DFT results

Zn6CaO7 in Imm2, no. 44
functional: DFT (LDA)
me*: 0.22 mₑ

BiSbSTe2 in R3m
functional: r²SCAN+D4
me*: 0.19 mₑ

NaBr (sodium bromide) in Pm-3m, no. 221
functional: DFT-PBE
me*: 0.29 mₑ

Cu3TeS3Cl in R3m
functional: DFT-r2SCAN
remark: doubtful
me*: 0.70 mₑ

Zn6MgO7 in C2/m, no. 12
functional: DFT-r2SCAN
me*: 0.23 mₑ

orthorhombic LGSe
functional: DFT-r2SCAN
me*: 0.30 mₑ

B3Al2Sb5 in C2, no. 5
functional: DFT-PBE
me*: 0.31 mₑ

CdSiCS in P3m1, no. 156, -1.5% uniaxial strain along [0001], other dimensions held
functional: PW91
me*: 0.32 mₑ